Within r²SCAN, MgSn (space group P6̄m2, #187) (keeping the InSn lattice) is found to have a product of resistivity and electron mean free path along the c direction of 7.314 10⁻¹⁶ Ω m².